Calculated properties

Task: estimate the r²SCAN+D4 result for Cd2ZnS3 (P63mc).
Answer: formation energy per atom -0.9 eV/atom